Simulation summary

Within r2SCAN meta-GGA, L10 VIr in P4/mmm, tetragonal is found to have a formation energy from the elements of -0.55 eV per atom. tetragonal Al₂S₂Se in I4₁md, tetragonal was studied in DFT (PBEsol), where its formation energy from the elements equals -0.98 eV per atom.